Simulation summary

Calculations on Pb3ZnSSe3 [Amm2] with DFT-LDA (remark: doubtful: the gap is so narrow that the bands may be inverted) yield a reciprocal of the direction-averaged inverse hole effective mass of 0.123 m0.
Calculations on a 2D form of 2H-MoSSe (2 ML) with rev-vdW-DF2 yield a reciprocal of the direction-averaged inverse hole effective mass of 1.366 m0.
With GGA-PBEsol, we obtain for Zn6SnO8 [Fm-3m] a reciprocal of the direction-averaged inverse hole effective mass of 0.813 m0, a VRH shear modulus G of 59.48 GPa, a Young's modulus (Voigt–Reuss–Hill average) of 157.9 GPa, an elastic constant C11 of 208.5 GPa, an elastic constant C12 of 124.4 GPa and an elastic constant C44 of 75.03 GPa.
Calculations on Cs2HfBr5I [I4mm] with GGA-PBEsol yield a reciprocal of the direction-averaged inverse hole effective mass of 0.827 m0, a VRH shear modulus G of 6.06 GPa, a Young's modulus (Voigt–Reuss–Hill average) of 15.32 GPa, an elastic constant C11 of 19.61 GPa, an elastic constant C12 of 4.92 GPa and an elastic constant C13 of 7.98 GPa.
Calculations on MgZnCdHgTe4 [I-4] with SCAN+rVV10 yield a reciprocal of the direction-averaged inverse hole effective mass of 0.197 m0 and a mixing enthalpy with respect to I-4 MgCd2HgTe4 and I-4 MgZn2HgTe4 of 1.978 meV atom⁻¹.
With HSE, we obtain for CuAl2PSe2 [F222] a reciprocal of the direction-averaged inverse hole effective mass of 0.465 m0.
With r²SCAN, we obtain for SrCa3SiGe [Pm] a reciprocal of the direction-averaged inverse hole effective mass of 0.468 m0 and a mixing enthalpy with respect to Pmc21 SrCa3Ge2 and Pmc21 SrCa3Si2 of -0.013 meV atom⁻¹.
With r²SCAN, we obtain for Cd5S3Te2 [R3m] (remark: doubtful: the gap is so narrow that the bands may be inverted) a reciprocal of the direction-averaged inverse hole effective mass of 0.239 m0.
Calculations on a 2D form of Ge3AsP2 [C2/m] (2 ML) with DFT-LDA yield a reciprocal of the direction-averaged inverse hole effective mass of 0.958 m0.
Calculations on SrCa3Cd4P6 [Cm] with GGA-PBEsol yield a reciprocal of the direction-averaged inverse hole effective mass of 0.316 m0 and a mixing enthalpy with respect to C2/m Sr2Cd2P3 and C2/m Ca2Cd2P3 of 0.197 meV atom⁻¹.
Calculations on NaGeBiTe3 [P3m1] with OFR2 yield a reciprocal of the direction-averaged inverse hole effective mass of 0.472 m0.
Calculations on CuAl2AsSe2 [F222] with HSE yield a reciprocal of the direction-averaged inverse hole effective mass of 0.390 m0.